DFT results

According to a photodiode's simulation (drift-diffusion, with HSE06's gap and AMSET on r²SCAN's bands), zinc-blende MgTe (wavelength: 266, thickness: 2000, diameter: 80, bias: 5, gap: HSE06, bands: semilocal) has a quantum efficiency at 266 nm of 100 %.